Calculated properties

1. hexagonal rhenium diboride, monocrystalline, zero surface specularity, mean over crystallographic orientations: r2SCAN + SOC + a Boltzmann size-effect model (remark: not checked against measurements; its bulk resistivity comes from a calculation that missed its lab check) square-wire resistivity at 295 K (5 nm wide) 38.7 μΩ cm, square-wire resistivity at 295 K (10 nm wide) 24.1 μΩ cm, square-wire resistivity at 295 K (20 nm wide) 16.7 μΩ cm, square-wire resistivity at 295 K (50 nm wide) 12.3 μΩ cm
2. Al8Mo3 [C2/m, no. 12], monocrystalline with (001) top facet, current flow in the plane of that facet and normal to [010], zero surface specularity: r2SCAN + a Boltzmann size-effect model (remark: not checked against measurements; its bulk resistivity comes from a calculation that missed its lab check; it has a gap in HSE06, so may be no metal) square-wire resistivity at 295 K (5 nm wide) 995 μΩ cm, square-wire resistivity at 295 K (10 nm wide) 619 μΩ cm, square-wire resistivity at 295 K (20 nm wide) 414 μΩ cm
3. CuBe2 [Fd-3m, no. 227], (111) single crystal, transport along [10-1], fully diffuse surface scattering (p = 0): r2SCAN + a Boltzmann size-effect model (remark: not checked against measurements; its bulk resistivity comes from a calculation that missed its lab check) square-wire resistivity at 295 K (5 nm wide) 27.7 μΩ cm, square-wire resistivity at 295 K (10 nm wide) 16.5 μΩ cm, square-wire resistivity at 295 K (20 nm wide) 10.7 μΩ cm
4. CsCl-type RhBe, monocrystalline, zero surface specularity, mean over crystallographic orientations: RPBE + a Boltzmann size-effect model (remark: not checked against measurements; its bulk resistivity comes from a calculation that missed its lab check) square-wire resistivity at 295 K (5 nm wide) 17.6 μΩ cm, square-wire resistivity at 295 K (10 nm wide) 12.0 μΩ cm, square-wire resistivity at 295 K (20 nm wide) 9.18 μΩ cm, square-wire resistivity at 295 K (50 nm wide) 7.57 μΩ cm
5. tetragonal yttrium dicarbide [I4/mmm, no. 139], (110) single crystal, transport along [1-11], fully diffuse surface scattering (p = 0): r2SCAN + a Boltzmann size-effect model (remark: not checked against measurements; its bulk resistivity comes from a calculation that missed its lab check) square-wire resistivity at 295 K (5 nm wide) 31.6 μΩ cm, square-wire resistivity at 295 K (10 nm wide) 22.1 μΩ cm, square-wire resistivity at 295 K (20 nm wide) 17.4 μΩ cm
6. Mo2CoB2 [Immm, no. 71], monocrystalline with (111) top facet, current flow in the plane of that facet and normal to [1-10], zero surface specularity: r2SCAN + a Boltzmann size-effect model (remark: not checked against measurements; its bulk resistivity comes from a calculation that missed its lab check) square-wire resistivity at 295 K (5 nm wide) 54.6 μΩ cm, square-wire resistivity at 295 K (10 nm wide) 39.7 μΩ cm, square-wire resistivity at 295 K (20 nm wide) 32.5 μΩ cm
7. SrPt3Al2 [P6/mmm, no. 191], monocrystalline with (10-11) top facet, current flow in the plane of that facet and normal to [-12-10], zero surface specularity: PBEsol + a Boltzmann size-effect model (remark: not checked against measurements; its bulk resistivity comes from a calculation that missed its lab check; the lattice has imaginary phonons at 295 K in one or more functionals) square-wire resistivity at 295 K (5 nm wide) 80.2 μΩ cm, square-wire resistivity at 295 K (10 nm wide) 48.9 μΩ cm, square-wire resistivity at 295 K (20 nm wide) 33.1 μΩ cm
8. cubic tin monophosphide, (001) single crystal, transport along [110], fully diffuse surface scattering (p = 0): r2SCAN + a Boltzmann size-effect model (remark: not checked against measurements; its bulk resistivity comes from a calculation that missed its lab check) square-wire resistivity at 295 K (5 nm wide) 28.6 μΩ cm, square-wire resistivity at 295 K (10 nm wide) 18.6 μΩ cm, square-wire resistivity at 295 K (20 nm wide) 13.6 μΩ cm
9. ScNi2Si2 [I4/mmm, no. 139], (111) single crystal, transport along [1-10], fully diffuse surface scattering (p = 0): r2SCAN + a Boltzmann size-effect model (remark: not checked against measurements; its bulk resistivity comes from a calculation that missed its lab check) square-wire resistivity at 295 K (5 nm wide) 40.7 μΩ cm, square-wire resistivity at 295 K (10 nm wide) 31.1 μΩ cm, square-wire resistivity at 295 K (20 nm wide) 25.9 μΩ cm
10. LiRuIn2 [Fm-3m, no. 225], monocrystalline, zero surface specularity, mean over crystallographic orientations: PBEsol + a Boltzmann size-effect model (remark: not checked against measurements; its bulk resistivity comes from a calculation that missed its lab check) square-wire resistivity at 295 K (5 nm wide) 29.2 μΩ cm, square-wire resistivity at 295 K (10 nm wide) 19.5 μΩ cm, square-wire resistivity at 295 K (20 nm wide) 14.7 μΩ cm, square-wire resistivity at 295 K (50 nm wide) 11.8 μΩ cm
11. delta-AuSn [P63/mmc], averaged over orientations, single crystal with fully diffuse surfaces: RPBE + a Boltzmann size-effect model (remark: not checked against measurements; its bulk resistivity comes from a calculation that missed its lab check) square-wire resistivity at 295 K (5 nm wide) 36.2 μΩ cm, square-wire resistivity at 295 K (10 nm wide) 24.5 μΩ cm, square-wire resistivity at 295 K (20 nm wide) 18.7 μΩ cm, square-wire resistivity at 295 K (50 nm wide) 15.4 μΩ cm
12. Ni3Sn [Pmmn, no. 59], averaged over crystallographic orientations, no grain boundaries, Fuchs-Sondheimer p = 0, b > a: r2SCAN + SOC + a Boltzmann size-effect model (remark: not checked against measurements; its bulk resistivity comes from a calculation that missed its lab check) square-wire resistivity at 295 K (5 nm wide) 29.2 μΩ cm, square-wire resistivity at 295 K (10 nm wide) 18.6 μΩ cm, square-wire resistivity at 295 K (20 nm wide) 13.2 μΩ cm, square-wire resistivity at 295 K (50 nm wide) 10.0 μΩ cm
13. Sc2RuIn [P4/mmm, no. 123], (111) single crystal, transport along [1-10], fully diffuse surface scattering (p = 0): r2SCAN + a Boltzmann size-effect model (remark: not checked against measurements; its bulk resistivity comes from a calculation that missed its lab check) square-wire resistivity at 295 K (5 nm wide) 72.8 μΩ cm, square-wire resistivity at 295 K (10 nm wide) 45.1 μΩ cm, square-wire resistivity at 295 K (20 nm wide) 30.9 μΩ cm
14. Ti2AlC MAX phase, (10-10) single crystal, transport along [-12-10], fully diffuse surface scattering (p = 0): r2SCAN + a Boltzmann size-effect model (remark: not checked against measurements; its bulk resistivity comes from a calculation that missed its lab check) square-wire resistivity at 295 K (5 nm wide) 28.2 μΩ cm, square-wire resistivity at 295 K (10 nm wide) 18.0 μΩ cm, square-wire resistivity at 295 K (20 nm wide) 12.8 μΩ cm
15. orthorhombic copper germanide, (011)-oriented top face, current direction [100], single-crystalline, specularity p = 0, a axis shorter than b: r2SCAN + a Boltzmann size-effect model (remark: not checked against measurements; its bulk resistivity comes from a calculation that missed its lab check) square-wire resistivity at 295 K (5 nm wide) 20.5 μΩ cm, square-wire resistivity at 295 K (10 nm wide) 13.3 μΩ cm, square-wire resistivity at 295 K (20 nm wide) 9.57 μΩ cm
16. MgNi2Sn [Fm-3m], averaged over orientations, single crystal with fully diffuse surfaces: r2SCAN + a Boltzmann size-effect model (remark: not checked against measurements; its bulk resistivity comes from a calculation that missed its lab check) square-wire resistivity at 295 K (5 nm wide) 26.1 μΩ cm, square-wire resistivity at 295 K (10 nm wide) 17.6 μΩ cm, square-wire resistivity at 295 K (20 nm wide) 13.1 μΩ cm, square-wire resistivity at 295 K (50 nm wide) 10.3 μΩ cm